First-principles data

## intermediate in the aqueous cleavage of the Si-Br bond of Si(SiH3)3-Br (a cluster model of silicon after a halogen's etch) by HF2⁻, no further explicit waters, etchant at 1 mol/L, associative path; at this point: adduct
B3LYP-D4/C-PCM results
interatomic distance r(Si-Br) for the bond to the departing group: 2.866 Å
d(Si–F) of the new bond: 1.754 Å
∠(new bond, bond to LG): 180 deg